Q: What does scalar-relativistic CCSD(T) give for an isolated pair of neutral Ni and Pt atoms (lowest electronic state found, classical scattering by the repulsive part of the potential, by centre-of-mass energy) (remark: not checked against measurements; less sure, as one determinant describes the pair poorly)?
A: The diffusion cross-section Q⁽¹⁾ at E = 100 eV is 4.27 Å².

Task: estimate the scalar-relativistic CCSD(T) result for an isolated pair of neutral Ag and La atoms (lowest electronic state found, classical scattering by the repulsive part of the potential, by centre-of-mass energy) (remark: not checked against measurements; less sure, as one determinant describes the pair poorly).
Answer: diffusion cross-section Q⁽¹⁾ at E = 100 eV 5.33 Å², diffusion cross-section Q⁽¹⁾ at E = 300 eV 3.51 Å² and diffusion cross-section Q⁽¹⁾ at E = 1000 eV 2.04 Å²

Task: estimate the scalar-relativistic ωB97M-V result for an isolated pair of neutral Ga and Pd atoms (lowest electronic state found, classical scattering by the repulsive part of the potential, by centre-of-mass energy) (remark: not checked against measurements).
Answer: diffusion cross-section Q⁽¹⁾ at E = 100 eV 4.33 Å², diffusion cross-section Q⁽¹⁾ at E = 300 eV 2.77 Å², diffusion cross-section Q⁽¹⁾ at E = 1000 eV 1.49 Å² and diffusion cross-section Q⁽¹⁾ at E = 3000 eV 0.805 Å²

Q: What does scalar-relativistic ωB97M-V give for the Na–Hg pair (neutral atoms, isolated) (lowest electronic state found, classical scattering by the repulsive part of the potential, by centre-of-mass energy) (remark: not checked against measurements)?
A: The diffusion cross-section Q⁽¹⁾ at E = 100 eV is 3.92 Å², the diffusion cross-section Q⁽¹⁾ at E = 300 eV is 2.33 Å², the diffusion cross-section Q⁽¹⁾ at E = 1000 eV is 1.19 Å² and the diffusion cross-section Q⁽¹⁾ at E = 3000 eV is 0.592 Å².

Task: estimate the scalar-relativistic ωB97M-V result for the Sb–Tl pair (neutral atoms, isolated) (lowest electronic state found, classical scattering by the repulsive part of the potential, by centre-of-mass energy) (remark: not checked against measurements).
Answer: diffusion cross-section Q⁽¹⁾ at E = 100 eV 5.88 Å², diffusion cross-section Q⁽¹⁾ at E = 300 eV 3.92 Å², diffusion cross-section Q⁽¹⁾ at E = 1000 eV 2.30 Å² and diffusion cross-section Q⁽¹⁾ at E = 3000 eV 1.28 Å²

Q: What does scalar-relativistic LDA give for the Y–Ag pair (neutral atoms, isolated) (lowest electronic state found, classical scattering by the repulsive part of the potential, by centre-of-mass energy) (remark: not checked against measurements)?
A: The diffusion cross-section Q⁽¹⁾ at E = 100 eV is 4.75 Å², the diffusion cross-section Q⁽¹⁾ at E = 300 eV is 3.07 Å², the diffusion cross-section Q⁽¹⁾ at E = 1000 eV is 1.77 Å² and the diffusion cross-section Q⁽¹⁾ at E = 3000 eV is 0.939 Å².

Q: What does scalar-relativistic PBE0 give for the Fe–Os pair (neutral atoms, isolated) (lowest electronic state found, classical scattering by the repulsive part of the potential, by centre-of-mass energy) (remark: not checked against measurements)?
A: The diffusion cross-section Q⁽¹⁾ at E = 100 eV is 3.92 Å², the diffusion cross-section Q⁽¹⁾ at E = 300 eV is 2.63 Å², the diffusion cross-section Q⁽¹⁾ at E = 1000 eV is 1.55 Å² and the diffusion cross-section Q⁽¹⁾ at E = 3000 eV is 0.869 Å².

Q: What does scalar-relativistic ωB97M-V give for an isolated neutral Zr–Zr atom pair (lowest electronic state found, classical scattering by the repulsive part of the potential, by centre-of-mass energy) (remark: not checked against measurements)?
A: The diffusion cross-section Q⁽¹⁾ at E = 100 eV is 4.74 Å², the diffusion cross-section Q⁽¹⁾ at E = 300 eV is 3.07 Å², the diffusion cross-section Q⁽¹⁾ at E = 1000 eV is 1.68 Å² and the diffusion cross-section Q⁽¹⁾ at E = 3000 eV is 0.868 Å².